Q: What does hybrid DFT (HSE06) give for In₂TeO₆ [P321, #150]?
A: The formation energy is -1.40 eV per atom.

Q: What does Boltzmann equation in PET-MAD, on a structure that the potential relaxed and DFT didn't give for Bi₂CdYBaLi₅Sb₂ [P3m1, #156] (temperature: 300)?
A: The share of the lattice thermal conductivity that is tunnelling between modes at 300 K by the Boltzmann equation in a learned potential is 17.22 %, the share of the heat-carrying phonons' scattering that is by four-phonon collisions at 300 K by the Boltzmann equation in a learned potential is 13.3 %, the free path beyond which half of the heat is carried at 300 K by the Boltzmann equation in a learned potential is 15.5 nm, the lattice thermal conductivity along a at 300 K by the Boltzmann equation in a learned potential is 0.99 W/(m K), the lattice thermal conductivity along b at 300 K by the Boltzmann equation in a learned potential is 0.99 W/(m K) and the lattice thermal conductivity along c at 300 K by the Boltzmann equation in a learned potential is 0.63 W/(m K).

Q: What does DFT (PBEsol) give for MoZr₂N₂ [I4/mmm, #139]?
A: The shear modulus is 124 GPa and the Young's modulus is 318 GPa.

Q: What does DFT (r2SCAN) give for the (111) face of Re₂WTi [Fm3̄m, #225]?
A: The surface energy is 3.66 J/m².

Q: What does the Bethe-Salpeter equation (on r2SCAN's bands, from G0W0's gap) give for MoO₃ [P6̄2m, #189] (gap: G0W0)?
A: The theoretical photon energy of the first bright exciton (counted from G0W0's gap) is 3.50 eV.

Q: What does Ziman's formula (on r2SCAN's electron-phonon coupling, with PBEsol's spin-orbit correction) give for TaVN [P4/nmm] (spin-orbit: if heavy)?
A: The rise of the phonon-limited resistivity with temperature at 300 K in r2SCAN, with any correction for spin-orbit coupling is 0.419 % per K.

Task: estimate the DFT (r2SCAN) result for the (100) face of Pt₂PdTa [P2₁/m, #11].
Answer: work function 5.04 eV

Task: estimate the the Bethe-Salpeter equation (on r2SCAN's bands) result for Nb₂CdTl₄O₈ [C2/m, #12].
Answer: binding energy of the lowest singlet exciton by the Bethe-Salpeter equation 0.405 eV and separation of the lowest singlet from the first that isn't dark 0.000 meV